First-principles data

* LiInW2O8 (No. 15): r²SCAN E_form -2.29 eV atom⁻¹
* RuGe53 (No. 216): r²SCAN E_form 0.02 eV atom⁻¹
* ScIr2In (No. 123): r²SCAN E_form -0.73 eV atom⁻¹
* Sc23WSe24S24 (No. 1): r²SCAN E_form -1.63 eV atom⁻¹
* G-type La2Si2O7: r2SCAN+rVV10 E_form -3.53 eV atom⁻¹
* Ca2Ge3O8 (C2/m): r²SCAN E_form -2.36 eV atom⁻¹
* Th2CN (No. 166): r²SCAN E_form -1.10 eV atom⁻¹
* WPd7 (No. 139): r²SCAN E_form -0.06 eV atom⁻¹